| formula | space group | case | method | ionization energy [eV] |
|---|---|---|---|---|
| LaBO3 | Pnma | (010) surface, 5.1 Å film | DFT (PBEsol) | 6.26 |